Calculated properties

With transition-state theory on r2SCAN+rVV10, we obtain for MoO2Cl2 adsorbed on a full inhibitor layer of methanesulfonic acid (bound by MeSO3H → CH3SO3* + ½ H2; 5.6 per nm²), less one molecule per cell, on bare TiN(100) (1.78 nm² cell) (remark: not checked against measurements; its electronic state is in doubt; with estimated vibrations) an Arrhenius activation energy of molecular desorption at 400 °C of 1.81 eV, a log10 of the desorption prefactor of the molecularly adsorbed species in s⁻¹ at 400 °C of 19.1, a common logarithm of k_des in s⁻¹ for the molecularly adsorbed species leaving intact at 250 °C of 1.6, a common logarithm of k_des in s⁻¹ for the molecularly adsorbed species leaving intact at 400 °C of 5.5 and a common logarithm of k_des in s⁻¹ for the molecularly adsorbed species leaving intact at 550 °C of 8.0.
With transition-state theory on optB88-vdW//r2SCAN+rVV10, we obtain for SiH2I2 adsorbed on a full inhibitor layer of butanethiol (bound by BuSH → C4H9S* + ½ H2; 6.1 per nm²), less one molecule per cell, on pristine W(110) (1.48 nm² supercell, gas pressure 10 Pa) (remark: not checked against measurements; the reference layer relaxed to a lower form; with estimated vibrations) a log10 of the equilibrium fractional coverage of the molecular (non-dissociated) precursor state at 400 °C, ignoring its reactions of -9.7.
With r2SCAN+rVV10, we obtain for the reaction MoO2Cl2 → MoO2Cl(H)* + Cl* (addition of the surface's O-H to its oxo ligand, with what it took from the surface in brackets, in which further bonds part too) on aminated (001) surface of monoclinic HfO2 with bridging NH2 and OH densities of 3.8 and 3.8 nm⁻², respectively (slab cell with a surface area of 1.06 nm²) (remark: the saddle may be that of another motion; the slab has a lower form) a dTS(H–O) of the bond formed in the reaction of 0.98 Å, a dTS(Mo–O) of the bond formed in the reaction of 3.12 Å, an O–H separation at the saddle point for the bond that breaks of 2.21 Å and a lower bound on the imaginary frequency of the transition state of 48 cm^-1.
Calculations on the reaction C2F3O2* + H2O → CF3COOH + OH* at a full inhibitor layer of CF3COOH (bound by CF3COOH → C2O2F3* + ½ H2; 6.3 per nm²) on bare Ru(0001) (1.57 nm² cell) with r2SCAN+rVV10 yield a dTS(H–O) of the bond formed in the reaction of 1.01 Å, an O–H separation at the saddle point for the bond that breaks of 1.80 Å, an O-Ru interatomic distance at the TS geometry (shorter of two bonds broken in the reaction) of 2.15 Å, a longer of the two scissile O–Ru bond lengths in the TS geometry of 2.23 Å, a lower bound on the imaginary frequency of the transition state of 508 cm^-1 and a zero-point energy correction to the transition-state energy relative to the separated reactants of 0.07 eV.
With transition-state theory on rev-vdW-DF2//r2SCAN+rVV10, we obtain for the reaction Ru(tmm)(CO)3 → Ru(tmm)(CO)2* + CO (Ru(tmm)(CO)3 = tricarbonyl(trimethylenemethane)ruthenium) at a full inhibitor layer of (3-aminopropyl)triethoxysilane (bound by APTES + H* → SiC7H18NO2* + C2H6O; 0.7 per nm²) on methylated amorphous SiO2 with 2.8 Si-CH3/nm² and 1.4 OH/nm² (model of SiOCH) (1.45 nm² supercell, gas pressure 10 Pa) (remark: not checked against measurements; one patch of a glass that a learned potential made; the slab may have a lower form; with estimated vibrations) a log10 of the site-normalized net reaction rate in s⁻¹ at 150 °C, with competing channels neglected of -17.6, a log10 of the site-normalized net reaction rate in s⁻¹ at 250 °C, with competing channels neglected of -14.3 and a log10 of the site-normalized net reaction rate in s⁻¹ at 350 °C, with competing channels neglected of -12.1.
With optB88-vdW//r2SCAN+rVV10, we obtain for the reaction RuO4 → RuO4* (between the inhibitors) at a full inhibitor layer of octylphosphonic acid (bound by OctPO3H2 → PC8H18O3* + ½ H2; 5.4 per nm²), less one molecule per cell, on bare Cu(111) (1.48 nm² cell) (remark: not checked against measurements; the inhibitors move aside, over an unknown barrier; the reference layer relaxed to a lower form) a ΔE, separated reactants → adsorbed products of -1.74 eV.